Computed values

Formula & Symmetry & Theory & Remark & ΔH_mix relative to CaAgBi (P63mc) and PbAgBi (P63mc) [meV per atom] \\
\hline
Ca-Pb-Ag-Bi compound CaPbAg2Bi2 & Cm & MACE-MPA-0 (machine-learned potential) & doubtful: the cell and its end members may not have kept one structure & 16.39 \\